First-principles data

r²SCAN gives Y-site Cr in rhombohedral yttrium oxyfluoride a local moment on the Cr atom (charge +2, in its PAW sphere) of 0.93 μB, a local moment on the Cr atom (charge +1, in its PAW sphere) of 1.81 μB, a local moment on the Cr atom (charge 0, in its PAW sphere) of 2.62 μB, a local moment on the Cr atom (charge -1, in its PAW sphere) of 3.27 μB and a local moment on the Cr atom (charge -2, in its PAW sphere) of 2.92 μB.
r²SCAN predicts that Cr on Zn's site in MgZn7Se8 [F-43m] (an ordered alloy, on the 4b site with 4 Se neighbours at a mean 2.47 Å) has a local moment on the Cr atom (charge 0, in its PAW sphere) of 3.38 μB and a local moment on the Cr atom (charge -1, in its PAW sphere) of 3.75 μB.